DFT results

Task: estimate the DFT-LDA result for Mn5Al in Cmmm (compare: mixture).
Answer: calculated LDA band gap 0.00 eV